compound & symmetry & method & remark & DOS within ~0.4 eV of E$_{F}$ [states/eV per atom] \\
\hline
Zr4C3N & Pm-3m & rVV10 & doubtful & 0.207 \\